Calculated properties

* VFe3Si2 [C2/m]: DFT-r2SCAN net spin moment 0.00 μB/atom
* BaBi2O6 [P-31m]: DFT-r2SCAN crystal density 6.88 g cm⁻³, decomposition energy ΔEd (compound minus competing phases) -10 meV atom⁻¹, cohesive energy 4.12 eV atom⁻¹
* Bi4SeS2 [R-3m]: r2SCAN+rVV10 modulus of elasticity in shear 17 GPa, modulus of elasticity 45 GPa
* Ag2CdO4 [I41/a]: r2SCAN+U average volume per atom 12.4 A^3/atom